Calculated properties

We ran BEEF-vdW on FeCoScGe<sub>2</sub> [I-4m2] and found that its average DOS within approximately ±0.4 eV of the Fermi level is 0.742 states/eV per atom. When the Zn<sub>W</sub><sup>0</sup> defect in Zn<sub>4</sub>WHf [F-43m] (24-atom cell) is calculated with LAK, the average DOS within approximately ±0.4 eV of the Fermi level is 0.343 states/eV per atom. When PdCu2In [P4/mmm] is calculated with TM, the average DOS within approximately ±0.4 eV of the Fermi level is 0.369 states/eV per atom. When Pt<sub>2</sub>Mo [Cmcm] is calculated with DFT-r2SCAN, the average DOS within approximately ±0.4 eV of the Fermi level is 0.549 states/eV per atom. When the V<sub>Ru</sub><sup>0</sup> defect in RuTi<sub>2</sub> [Cmcm] (36-atom cell) is calculated with DFT-r2SCAN, the average DOS within approximately ±0.4 eV of the Fermi level is 0.794 states/eV per atom. We ran DFT-r2SCAN on ZnAuMgBa [R3m] and found that its average DOS within approximately ±0.4 eV of the Fermi level is 0.562 states/eV per atom. When the Nb<sub>Ta</sub> defect in RuTaBa<sub>2</sub>O<sub>6</sub> [Fm-3m] (1 in 4) is calculated with DFT (LDA), the average DOS within approximately ±0.4 eV of the Fermi level is 0.429 states/eV per atom, the spin polarization P close to the Fermi level is -7.26 %, the total spin moment m<sub>s</sub> of the cell is 0.836 μ_B and the highest spin magnetic moment among all atomic sites is 0.168 μ_B. When Se substituting for Te (next to 1 Cu and 2 Pd) in PdCuTe4 [P2/m] (1 in 32) is calculated with r2SCAN+SOC, the average DOS within approximately ±0.4 eV of the Fermi level is 0.507 states/eV per atom. We ran DFT-PBEsol on the Ru<sub>Fe</sub> defect (site 1 of 6) in NiPdPt<sub>2</sub>Fe<sub>6</sub> [P4mm] (4.17% Ru) and found that its average DOS within approximately ±0.4 eV of the Fermi level is 0.968 states/eV per atom, its spin polarization P close to the Fermi level is -34.63 %, its total spin moment m<sub>s</sub> of the cell is 68.41 μ_B and its highest spin magnetic moment among all atomic sites is 2.983 μ_B. When Hf substituting for Ti in Zr3Ti3GaSb2 [P-62m] (16.7% Hf) is calculated with DFT-HSE06, the average DOS within approximately ±0.4 eV of the Fermi level is 0.317 states/eV per atom. We ran DFT-r2SCAN on CdAl<sub>5</sub>Mn [Ama2] and found that its average DOS within approximately ±0.4 eV of the Fermi level is 0.483 states/eV per atom and its formation energy referenced to the Cmcm phases of MnAl<sub>6</sub> and MnCd<sub>6</sub> is 127.6 meV/atom. We ran DFT-PBEsol on cementite-type triiron boride and found that its average DOS within approximately ±0.4 eV of the Fermi level is 1.018 states/eV per atom, its spin polarization P close to the Fermi level is 7.23 % and its highest spin magnetic moment among all atomic sites is 2.075 μ_B. We ran DFT-r2SCAN on Mg4YCu [Cmmm] and found that its average DOS within approximately ±0.4 eV of the Fermi level is 0.498 states/eV per atom. We ran DFT (LDA) on the Cu<sub>Ni</sub> defect (next to 12 Ni) in Ni<sub>7</sub>Co [Fm-3m] (1 in 28) and found that its average DOS within approximately ±0.4 eV of the Fermi level is 1.406 states/eV per atom, its spin polarization P close to the Fermi level is -63.62 %, its total spin moment m<sub>s</sub> of the cell is 23.15 μ_B and its highest spin magnetic moment among all atomic sites is 1.649 μ_B. When the C<sub>i</sub><sup>0</sup> defect in Rh<sub>6</sub>WV [P-6m2] (24-atom cell) is calculated with DFT-HSE06, the average DOS within approximately ±0.4 eV of the Fermi level is 0.546 states/eV per atom. We ran DFT-PBEsol on the In<sub>Zn</sub> defect (site 1 of 2) in GaZn<sub>2</sub>Ag [R3m] (12.5% In) and found that its average DOS within approximately ±0.4 eV of the Fermi level is 0.311 states/eV per atom.